Computed values

A Si dangling bond (backed by three Si, a centre of the Pb family) near the interface of SiO2 on Si0.75Ge0.25(110) strained to Si (0.7 Å into the Si0.75Ge0.25 from interface 2, total charge 0, reaction: Si• + HF → Si-F + H) was studied in LC-ωPBE (remark: one path at one site in one model; not checked against measurements), where its ΔE(∞), reactants and products each at infinite separation equals 0.44 eV.
An N atom (bonded to H and 2 Si; donating an H bond to O) of intact adsorbed SiMe3(NHSiMe3) on clean (001)-oriented monoclinic HfO2 surface (coverage 0.95 per nm²) was studied in HSE06 ΔSCF on r²SCAN+rVV10 geometries (remark: its lab check passed, but had no case like this; the surface is metastable, as it has a lower form; at best metastable, as a reacted form is lower; a bond of the surface opens), where its N 1s core-level binding energy (CLBE, from the surface's pre-adsorption vacuum level, aligned to one measured peak) equals 402.87 eV.
Within r²SCAN+rVV10, a slab model of the orthorhombic Pca21 ZrO2 (010) surface (free-standing, 6 cation layers) (polar axis c, 2×1 cell, bare, doped with 1 Al for Zr and 1 interstitial H per 54 Å² cell, dopants in the second cation layer) (remark: not checked against measurements) is found to have a mean bond-vector displacement upon doping in cation plane 1 from the face nearest the dopants of 0.25 Å, a mean bond-vector displacement upon doping in cation plane 2 from the face nearest the dopants of 0.35 Å, a mean bond-vector displacement upon doping in cation plane 3 from the face nearest the dopants of 0.15 Å, a mean bond-vector displacement upon doping in cation plane 4 from the face nearest the dopants of 0.06 Å, a mean bond-vector displacement upon doping in cation plane 5 from the face nearest the dopants of 0.03 Å and a mean bond-vector displacement upon doping in cation plane 6 from the face nearest the dopants of 0.01 Å.
A Na atom occupying a Ti lattice site (Na_Ti) in Ti2AlC (space group P63/mmc) was studied in PBEsol on r²SCAN geometries (remark: not checked against measurements; a structure wasn't relaxed in its final electronic state), where its solution energy of Na relative to bulk Na and bulk Ti equals 4.71 eV.
an isolated Al adatom at an Mg-alloyed A-type step edge on Al(111) (Mg in alternate edge sites) was studied in transition-state theory on PBEsol with r²SCAN+rVV10's prefactor (remark: the same calculation in r2SCAN+rVV10 missed its lab check on barriers; the adatom is metastable, as it's lower once it enters or rearranges the surface; the added element's arrangement is assumed; the prefactor is assumed, and may be tenfold off), where its interlayer mass-transport rate per path, exchange mechanism, downward, at 25 °C equals 1.2e+11 s⁻¹.
The vacancy-Si pair (V_Ga–Si_Ga) in GaN (net spin 2 μB at charge 0 and 1 μB at charge -1) was studied in HISS + one-dimensional multiphonon theory with HSE06 coupling (remark: the spin is unsure; from an extrapolated curve; such values missed their lab check badly, and real capture can be far faster), where its direct multiphonon electron capture cross-section at 300 K, charge state 0 equals 5e-24 cm².
Within r2SCAN, an In atom (bonded to 6 O; 3.91 Å from the defect) at an O vacancy holding one H (charge -1; as H on metal; the missing O was bonded to 1 In and 3 Zn; nearest metals Zn at 1.9 Å, Zn at 2.1 Å, In at 2.3 Å, Zn at 2.4 Å and Zn at 2.8 Å) in a-InZnO (In:Zn = 1:2) (remark: not checked against measurements; a learned potential made the glass; it may ionize in a larger cell; metals trap two of the electrons, and in HSE06 such forms are almost never as stable as charge +1; without the cell's charged background, about 0.2 eV higher per unit of positive charge; with the core hole its sign may differ) is found to have an initial-state ΔBE(In 1s) vs. the In mean in the defect-free film of 0.19 eV and an initial-state chemical shift of the In 1s XPS binding energy from the same atom's defect-free value of -0.17 eV.
the reaction SiH3N(CH3)2* → SiH2N(CH3)2* + H* on Ni-terminated δ-Ni2Si(100) (axes b < a < c) precovered with 2.9 CH2CHCH2 per nm² (1.05 nm² cell) was studied in harmonic transition-state theory on r²SCAN+rVV10//rev-vdW-DF2 (remark: the same calculation in rev-vdW-DF2 missed its lab check on clean surfaces' barriers; the layer rearranges into a higher form than its reference, and a lower one may exist; may be too fast, as any rise to the separated fragments isn't counted), where its log10 of the probability of reaction per impinging gas molecule at 300 °C, provided the layer does not block it equals 0.0.